Simulation summary

C18H8O4 (P2_1/c) was studied in HSE06+D3, where its theoretical E_gap equals 3.37 eV.